First-principles data

Q: What does GGA-PBEsol give for W randomly substituted for Cu in Cu (copper) (space group Fm3̄m) (12.0 for every 100 atomic sites of the perfect crystal)?
A: The typical distance from W to the nearest W is 2.51 Å, the typical distance from W to the nearest Cu is 2.56 Å and the typical distance from Cu to the nearest Cu is 2.50 Å.